Ag2CoAu9 [C2/m, #12] / optB86b-vdW / electronic density of states near the Fermi level (within about 0.4 eV): 0.522 states/eV per atom / degree of spin polarisation around EF: -45.13 % / largest atomic spin magnetic moment: 1.759 μB